Computed values

| Crystal | Space group | Method | Remark | Enthalpy of formation [eV per atom] |
|---|---|---|---|---|
| K5PS | P4/mmm | DFT-r2SCAN | - | -0.71 |
| Hf-Ti-Pd-Al compound HfTiPd4Al2 | P-6m2, No. 187 | DFT-r2SCAN | - | -0.78 |
| PtNi3Ge2 (platinum nickel germanide) | P4mm, No. 99 | DFT-HSE06 | doubtful: it includes the strain energy of another functional's geometry | -0.40 |
| SrYPtGa | Amm2 | WC | - | -0.73 |
| SrMn2Sb2 (strontium manganese antimonide) | P-3m1, No. 164 | DFT-PBEsol | not the ground state | -0.11 |
| CsRbNa2Zr2O6 | Amm2, No. 38 | DFT-HSE06 | - | -2.56 |
| Zn3Ge (zinc germanide) | Pm-3m, No. 221 | PET-OMAD-S (machine-learned potential) | - | 0.11 |
| Sn2Si3 (tin silicide) | Cm, No. 8 | vdW-DF-cx | doubtful: it includes the strain energy of another functional's geometry | 0.12 |
| Rb2NbSeBrCl4 | I4mm | r2SCAN+D3(BJ)-ATM | - | -1.79 |
| Ag3O | P-31m | DFT-r2SCAN | - | -0.13 |
| Ta-V-Pt compound TaVPt6 | Cmmm, No. 65 | AM05 | doubtful: it includes the strain energy of another functional's geometry | -0.58 |
| Ga3AlBSb5 | Imm2, No. 44 | PET-OMAD-S (machine-learned potential) | - | 0.06 |